{"formula": "Ni3S2", "sg": "R32", "xc": "DFT (r2SCAN)", "density [g/cm³]": 6.08, "energy above competing phases [meV/atom]": -47, "cohesive energy [eV/atom]": 4.41, "states at Fermi level [per eV per atom]": 0.40, "observed": "density 5.867 g/cm³ (heazlewoodite, rhombohedral, 298 K), cohesive energy 4.3 eV per atom"}
{"formula": "CaCu4Sn", "sg": "F-43m", "xc": "DFT (r2SCAN)", "density [g/cm³]": 7.39, "energy above competing phases [meV/atom]": 46, "cohesive energy [eV/atom]": 3.69, "states at Fermi level [per eV per atom]": 0.03}